First-principles data

r2SCAN predicts that Hf7Nb42Ge23 (Pm) has an E_f of -0.5 eV per atom.
r2SCAN predicts that ZrRuSe (P4/nmm) has an E_f of -0.8 eV per atom.